DFT results

1. F-covered monoclinic HfO2(-111), 18.3 F atoms/nm², reaction Hf(NMe2)3* + F* + HNMe2(g) → Hf(NMe2)4* + HF(g) at a top Hf atom (originally bonded to 6 F; already out on the surface, 6.3 Å from its lattice site), on a reconstructed surface, cell area 1.31 nm²: r2SCAN+rVV10 (remark: not checked against measurements; includes a rearrangement of the surface; the surface has many rebuilt forms, and lower ones may exist; the surface is metastable, as it has a lower form) reaction energy of the ligand's uptake 0.74 eV